Crystal & Space group & System & Functional & Result \\
\hline
Pd13Si2 & P-1 & As atom occupying a Si lattice site (As(Si)), 1 out of 4 & PBEsol & near-Fermi-level density of states (DOS, window half-width ≈ 0.4 eV) 0.868 states/eV per atom \\
Ga3AlN2P2 & R3m & C atom occupying a N lattice site (C(N)) (next to 4 Ga), dopant: C, 12.5% & r2SCAN & near-Fermi-level density of states (DOS, window half-width ≈ 0.4 eV) 0.099 states/eV per atom \\
Hf3AlN & Cmcm & In substituting for Al, 1 in 6 & r2SCAN & near-Fermi-level density of states (DOS, window half-width ≈ 0.4 eV) 0.459 states/eV per atom \\
Sn6Ge5Si & P3m1 & Al atom occupying a Ge lattice site (Al(Ge)) (site 2 of 5), 1 out of 15 & LDA & near-Fermi-level density of states (DOS, window half-width ≈ 0.4 eV) 0.128 states/eV per atom \\
Mg4As3 & I-43d & Ag substituting for Mg, 1 in 16 & HSE06 & near-Fermi-level density of states (DOS, window half-width ≈ 0.4 eV) 0.084 states/eV per atom \\
MgCd2Ga & Cmcm & - & PBEsol & near-Fermi-level density of states (DOS, window half-width ≈ 0.4 eV) 0.325 states/eV per atom \\
Ti2Ru3Ga & P4/mmm & neutral Ga vacancy, 24-atom cell & r2SCAN+SOC & near-Fermi-level density of states (DOS, window half-width ≈ 0.4 eV) 0.594 states/eV per atom \\
Sr3Pd4Sn7 & P-1 & - & WC & near-Fermi-level density of states (DOS, window half-width ≈ 0.4 eV) 0.450 states/eV per atom \\
Nb6RuAu & Pm-3 & - & PBEsol & near-Fermi-level density of states (DOS, window half-width ≈ 0.4 eV) 0.820 states/eV per atom \\
Y2IrGa3 & P63/mmc & Ge atom occupying a Ga lattice site (Ge(Ga)), 1 out of 18 & r2SCAN+D3(BJ)-ATM+SOC & near-Fermi-level density of states (DOS, window half-width ≈ 0.4 eV) 0.518 states/eV per atom \\
TiNi6Zn & P4/mmm & - & PBEsol & near-Fermi-level density of states (DOS, window half-width ≈ 0.4 eV) 0.947 states/eV per atom; spin polarization ratio near the Fermi energy -19.74 %; maximum spin magnetic moment on a single atom 0.194 μ_B \\
Pd3Te4 & Fd-3m & - & r2SCAN & near-Fermi-level density of states (DOS, window half-width ≈ 0.4 eV) 0.549 states/eV per atom \\
Ni4AuS8 & F-43m & Fe atom occupying an Au lattice site (Fe(Au)), 1 out of 4 & HSE06 & near-Fermi-level density of states (DOS, window half-width ≈ 0.4 eV) 0.314 states/eV per atom \\
CrRu5 & Amm2 & - & LAK & near-Fermi-level density of states (DOS, window half-width ≈ 0.4 eV) 0.915 states/eV per atom \\
CuAsSe & Pnma & Si atom occupying an As lattice site (Si(As)), 1 out of 8 & BLYP & near-Fermi-level density of states (DOS, window half-width ≈ 0.4 eV) 0.192 states/eV per atom \\
CaCo3B2 & P6/mmm & neutral vacant B site (Va(B)), supercell size: 36 atoms & r2SCAN+rVV10 & near-Fermi-level density of states (DOS, window half-width ≈ 0.4 eV) 0.493 states/eV per atom \\
MgTi2O4 & Fd-3m & Mn substituting for Ti, 6.25% Mn & HSE06 & near-Fermi-level density of states (DOS, window half-width ≈ 0.4 eV) 0.054 states/eV per atom; spin polarization ratio near the Fermi energy 99.97 %; total magnetization of the cell 19 μ_B; maximum spin magnetic moment on a single atom 4.406 μ_B \\
Ta4CrMn & Amm2 & - & mBEEF & near-Fermi-level density of states (DOS, window half-width ≈ 0.4 eV) 0.872 states/eV per atom \\
YFe2Ge2 & I4/mmm & As atom occupying a Ge lattice site (As(Ge)), dopant: As, 25% & PBEsol & near-Fermi-level density of states (DOS, window half-width ≈ 0.4 eV) 0.915 states/eV per atom; total magnetization of the cell 0.000 μ_B; maximum spin magnetic moment on a single atom 0.000 μ_B; spin polarization ratio near the Fermi energy -3.57 % \\
fluorite-type NiSi2 & - & neutral vacant Ni site (Va(Ni)), supercell size: 24 atoms & PBEsol & near-Fermi-level density of states (DOS, window half-width ≈ 0.4 eV) 0.288 states/eV per atom \\
Fe4Cu3CdO12 & Im-3 & - & r2SCAN+rVV10 & near-Fermi-level density of states (DOS, window half-width ≈ 0.4 eV) 0.235 states/eV per atom; spin polarization ratio near the Fermi energy 13.16 %; maximum spin magnetic moment on a single atom 3.249 μ_B \\
Co6AgCu7 & Amm2 & Al atom occupying a Co lattice site (Al(Co)) (site 6 of 6), dopant: Al, 8.33% & r2SCAN & near-Fermi-level density of states (DOS, window half-width ≈ 0.4 eV) 0.606 states/eV per atom; spin polarization ratio near the Fermi energy -51.35 %; total magnetization of the cell 19.61 μ_B; maximum spin magnetic moment on a single atom 2.042 μ_B \\
Ti2NbCo6Al3 & Pmm2 & Mg substituting for Ti (next to 4 Al and 8 Co), 1 in 8 & GAM & near-Fermi-level density of states (DOS, window half-width ≈ 0.4 eV) 0.757 states/eV per atom \\
V2ReMoS8 & Pmm2 & neutral Mo-on-V antisite (site 1 of 2), 24-atom cell & HSE06 & near-Fermi-level density of states (DOS, window half-width ≈ 0.4 eV) 0.153 states/eV per atom \\